An In atom (neighbours O at 2.10, 2.12, 2.12, 2.17 and 2.18 Å; nearest metal Ga at 3.26 Å; 2.5 Å from the defect) at interstitial H (charge +1; as a hydroxyl; nearest metals Ga at 2.4 Å, Ga at 2.5 Å, In at 2.5 Å, In at 2.6 Å and Zn at 3.3 Å) in am-InGaZnO4 was studied in HSE06 ΔSCF on r2SCAN geometries (remark: not checked against measurements; a learned potential made the glass; without the cell's charged background, about 0.2 eV higher per unit of positive charge), where its core-electron binding energy shift ΔCEBE of In 3d from the In mean in the defect-free film equals 0.17 eV.